Calculated properties

the product complex of the gas-phase ligand exchange TiHBr3 + AlH3 → TiH2Br2 + AlH2Br, singlet
functional: ωB97X-D3(BJ)
length of the Ti–Br bond that is cleaved in the reaction: 4.05 Å
Mayer bond order of the Ti–Br bond broken in the reaction: 0.03
length of the Al–H bond that is cleaved in the reaction: 1.74 Å
Mayer bond order of the Al–H bond broken in the reaction: 0.44
distance between the Ti and H atoms that become bonded in the reaction: 1.79 Å
titanium-hydrogen bond order from Mayer analysis for the bond that the reaction forms: 0.50